DD-PBE0 on HSE06 geometries gives C on Al's site next to Ge on Al's site in α-Al2O3 in R-3c (charge -1, spin 1/2, about C3 symmetry, nucleus: Al with 6 O at 1.84 to 1.98 Å, 3.1 Å from the atom with the most spin, mean of 3 alike) (remark: this charge is never the stable one; the isotropic part lacks core polarization) an isotropic ²⁷Al hyperfine coupling a of 3.83 MHz and an axial ²⁷Al hyperfine coupling b (A∥ = a + 2b) of 0.65 MHz.
HSE06 hybrid DFT predicts that a Zr–Ga defect pair (Zr_Al–Ga_Al) in aluminium nitride (charge 0, spin 1/2, about Cs symmetry, nucleus: Al with 4 N at 1.85 to 1.90 Å, 3.21 Å from the atom with the most spin, mean of 2 alike) (remark: the isotropic part lacks core polarization) has an isotropic ²⁷Al hyperfine coupling a of 19.0 MHz and an axial ²⁷Al hyperfine coupling b (A∥ = a + 2b) of 1.37 MHz.